Calculated properties

NaInSeTe(1 0 0) [C2/m], 4.0 Å thick by DFT-PBEsol -> average nearest-neighbor distance 2.788 Å, slab thickness between the outermost nuclei 2.957 Å, shortest interatomic distance 2.627 Å
InGaAsSb [P3m1], (11-20) surface, 6.4 Å film by DFT-PBEsol -> average nearest-neighbor distance 2.561 Å, slab thickness between the outermost nuclei 5.127 Å, shortest interatomic distance 2.445 Å
La2Sn(10-10) [P63/mmc], 14.7 Å thick by DFT-PBE -> average nearest-neighbor distance 3.231 Å, slab thickness between the outermost nuclei 12.97 Å, shortest interatomic distance 3.163 Å
ordered Mg0.5Zn0.5Te(11-20) [R3m], 4.4 Å thick by DFT-PBEsol -> average nearest-neighbor distance 2.603 Å, slab thickness between the outermost nuclei 2.866 Å, shortest interatomic distance 2.557 Å